Q: What does rev-vdW-DF2 give for the reaction CH3CH2OH* → CH3CH2O* + H* on Rh(111) precovered with 6.0 Cl per nm² (1.01 nm² cell)?
A: The d(O–H) at the transition state for the bond being cleaved is 1.53 Å, the imaginary frequency of the transition state (magnitude, rigid slab) is 888 1/cm, the net Bader charge on the adsorbate in the activated complex is -0.22 e and the ΔE_ZPE‡ for the forward reaction is -0.23 eV.

Task: estimate the rev-vdW-DF2 result for the reaction HCOOH* + O* → HCOO* + OH* on the Mo(321) surface.
Answer: d(O–H) at the transition state for the bond being cleaved 1.26 Å, dTS(H-O), forming bond 1.20 Å, imaginary frequency of the transition state (magnitude, rigid slab) 970 1/cm, net Bader charge on the adsorbate in the activated complex -1.79 e and ΔE_ZPE‡ for the forward reaction -0.11 eV